DFT results

Compound  Symmetry  System  Method  Remark  Result
β-gallium(III) oxide  -  V_Ga-S_O associate, Ga site: 4-fold O coordination, mean distance 1.84 Å, O site: 3-fold Ga coordination, mean distance 1.87 Å, net moment 1 μB (q = 0) and 0 μB (q = -1)  DD-r2SCAN  the same atoms are lower as another defect  transition level above valence band (0/-1) 3.66 eV; transition level below conduction band (0/-1) 1.88 eV
ordered Ga0.75Al0.25P  No. 215  C_Al, atomically ordered alloy  r2SCAN with HSE06 band edges  a charge may not be stable; this method missed its lab check  transition level above valence band (+1/0) 1.43 eV; transition level below conduction band (+1/0) 0.86 eV; transition level above valence band (0/-1) 1.54 eV; transition level below conduction band (0/-1) 0.75 eV
β-silicon nitride  -  C_Si-Al_Si associate, total spin moment of 1 μB in the -2 charge state and 0 μB in the -3 charge state  r²SCAN  the pair isn't bound at some charges; this method missed its lab check  transition level above valence band (-2/-3) 4.10 eV; transition level below conduction band (-2/-3) 0.89 eV
stibnite antimony sulfide  -  Nb_Sb, 4c Wyckoff site, 5 S neighbors, mean distance 2.70 Å  DD-RSH-CAM  less sure for a partly filled d or f shell; a charge may not be stable; the carriers may be the host's own  transition level above valence band (-2/-4) 1.63 eV; transition level below conduction band (-2/-4) 0.18 eV